Simulation summary

- SrCuSb (P-6m2): r²SCAN+rVV10 reflectance (450 nm) 40 %, reflectance (550 nm) 51 %, reflectance (633 nm) 44 %, reflectance (650 nm) 43 %
- U2OsAl3 (P6_3/mmc): r²SCAN reflectance (450 nm) 56 %, reflectance (550 nm) 60 %, reflectance (633 nm) 59 %, reflectance (650 nm) 59 %
- ordered LaNi2As1.5P0.5 (P-4m2): r²SCAN reflectance (450 nm) 44 %, reflectance (550 nm) 45 %, reflectance (633 nm) 47 %, reflectance (650 nm) 48 %
- Sr2AgZn4Sn3 (P-4m2): r²SCAN reflectance (450 nm) 55 %, reflectance (550 nm) 55 %, reflectance (633 nm) 52 %, reflectance (650 nm) 51 %
- Zr5NiAs3 (P6_3/mcm): r²SCAN reflectance (450 nm) 44 %, reflectance (550 nm) 52 %, reflectance (633 nm) 52 %, reflectance (650 nm) 52 %
- Sn6TeSe2S3 (C2/m): r²SCAN+rVV10 reflectance (450 nm) 51 %, reflectance (550 nm) 54 %, reflectance (633 nm) 54 %, reflectance (650 nm) 53 %
- Ni2TiGe (P63/mmc): r²SCAN reflectance (450 nm) 55 %, reflectance (550 nm) 55 %, reflectance (633 nm) 51 %, reflectance (650 nm) 49 %
- Ni6Sb2P (P-62m): r²SCAN reflectance (450 nm) 53 %, reflectance (550 nm) 59 %, reflectance (633 nm) 59 %, reflectance (650 nm) 59 %
- CaAu6Zn (P4/mmm): r²SCAN reflectance (450 nm) 51 %, reflectance (550 nm) 63 %, reflectance (633 nm) 73 %, reflectance (650 nm) 73 %
- Mg4NiCu (P6222): r²SCAN reflectance (450 nm) 73 %, reflectance (550 nm) 72 %, reflectance (633 nm) 74 %, reflectance (650 nm) 74 %
- ZrVP (Pnma): r²SCAN reflectance (450 nm) 50 %, reflectance (550 nm) 51 %, reflectance (633 nm) 54 %, reflectance (650 nm) 54 %
- LaIr3Al2 (P6/mmm): r²SCAN reflectance (450 nm) 54 %, reflectance (550 nm) 58 %, reflectance (633 nm) 58 %, reflectance (650 nm) 58 %